Simulation summary

Formula, Space group, Case, measured, Method, Remark, Result
InGa3Al2As2Sb4, P1, -1% uniaxial strain along [010], -, PBEsol, -, calculated direct band gap 0.283 eV
4H-ZnS, P63mc, "+1% biaxial strain in the (11-20) plane, other dimensions held", "unstrained ZnS (4H, P63mc): band gap 3.85 eV", HSE06, -, calculated direct band gap 3.239 eV; 50th-percentile optical transition energy 7.613 eV; mean in-plane stress (negative in compression) 1.650 GPa
beta-BBO (barium metaborate), -, +1% uniaxial strain along [0001], -, HSE06, -, calculated direct band gap 6.635 eV
MgH12TeO9, R3, -, -, DD-RSH-CAM, -, calculated direct band gap 7.808 eV
In2Ge2S7, C2/m, -, -, HSE06, -, calculated direct band gap 0.781 eV
Cd₄Se₃Te, "R3m, no. 160", -, -, HSE06, -, calculated direct band gap 0.918 eV
In₂GaBNP₃, "P1, no. 1", -1% biaxial strain in the (010) plane, -, evGW@r2SCAN, -, calculated direct band gap 0.676 eV
Pb₂SnTiO₆, "R3m, no. 160", -, -, PBEsol, -, calculated direct band gap 2.657 eV
TiSn3S6Se2, C2, at 1.5 GPa, -, LDA, doubtful: the gap is so narrow that the bands may be crossed or inverted, calculated direct band gap 0.088 eV
RbKOsO₂F₄, "Cm, no. 8", at 12 GPa, -, PBEsol, -, calculated direct band gap 1.133 eV
WCrO₆, -, "ultrathin sheet, on the lattice of WMoO6", -, r2SCAN, doubtful, calculated direct band gap 1.187 eV
Ga₂In₂B₂AsSb₅, "Pmm2, no. 25", at 1.5 GPa, -, r2SCAN, doubtful: the gap is so narrow that the bands may be crossed or inverted, calculated direct band gap 0.086 eV